## Co2RhIr [Pmm2, #25]
r2SCAN results
remark: doubtful: it includes the strain energy of another functional's geometry
energy of mixing from Co3Ir and Rh3Ir in the Pmm2 structure: -27.50 meV/atom